Simulation summary

Crystal & Symmetry & Functional & B0 [GPa] \\
\hline
HfTaC2 & Cm & PET-OMAD-S (machine-learned potential) & 269 \\